crystal & symmetry & system & method & remark & result \\
\hline
CaZnHf2N4 & Cm & - & r²SCAN & - & crystallographic density Dx 8.64 g/cm^3; energy relative to the most stable decomposition products 10 meV per atom; cohesive energy 5.92 eV atom⁻¹ \\
AlSnO2 & P-3 & - & r2SCAN+rVV10 & - & formation energy per atom -2.38 eV atom⁻¹ \\
LiBeAlO3 & R3m & - & derived from r2SCAN and from AFQMC on cohesion (with the RPA's size correction) & - & cohesive energy density from auxiliary-field quantum Monte Carlo 0.762 eV/Å³ \\
Co2ZnSi & Fm-3m & (331) surface & r²SCAN & - & surface energy γ 2.04 J m⁻² \\
CoSc2VN4 & P-1 & - & r²SCAN & the magnetic order is undecided & largest site-resolved magnetic moment 1.91 Bohr magnetons; saturation magnetic polarisation Js 0.00 T; magnitude of the spin polarisation P at the Fermi energy 0.00 %; lowest energy among non-FM spin configurations, referenced to FM -1 meV per magnetic atom \\
Sn2TcO6 & Pbcn & - & r²SCAN & - & crystallographic density Dx 6.86 g/cm^3; energy relative to the most stable decomposition products 41 meV per atom; cohesive energy 5.07 eV atom⁻¹ \\
Co3Si5 & Cmcm & - & r²SCAN & - & formation energy per atom -0.40 eV atom⁻¹ \\
Fe6WO12 & R-3 & - & HSE & - & largest site-resolved magnetic moment 3.97 Bohr magnetons; saturation magnetic polarisation Js 0.00 T; lowest energy among non-FM spin configurations, referenced to FM -107 meV per magnetic atom \\
Li6Mn2O5F3 & C2/m & - & r2SCAN+U & - & crystallographic density Dx 3.61 g/cm^3; energy relative to the most stable decomposition products 17 meV per atom \\
FeNb4Te4 & P4/mcc & - & r²SCAN & - & crystallographic density Dx 5.55 g/cm^3; energy relative to the most stable decomposition products -29 meV per atom; cohesive energy 4.87 eV atom⁻¹; density of states at the Fermi energy 0.44 per eV per atom \\
Li8Mn3Sn4O15 & C2/m & - & r2SCAN+U & - & energy of the FM state above the lowest magnetic order (collinear or noncollinear) 63 meV per magnetic atom \\
TaSe & P21/m & - & r2SCAN+rVV10 & - & cell volume per atom 20.4 Å³ per atom \\